Calculated properties

- chalcopyrite magnesium silicon arsenide: SevenNet-l3i5+D3(BJ) (machine-learned potential) softest optical mode frequency at q = 0 (negative if unstable) 66.37 1/cm
- NiPt2Hf (P4/mmm): DFT (r2SCAN) D(E) averaged from about 0.2 eV below to about 0.2 eV above E_F 0.183 states/eV per atom, avg. Fermi velocity v_F 3.332 10⁵ m/s, direction-averaged Drude plasma frequency 2.450 eV, ab-plane unscreened plasma frequency 2.412 eV, bare c-axis plasma frequency ω_p,c 2.526 eV, orientation-averaged ρλ product 62.91 10⁻¹⁶ Ω m²